Computed values

Compound	Space group	Method	Average volume per atom [A^3/atom]
YCuSe2	P3m1	r2SCAN+rVV10	23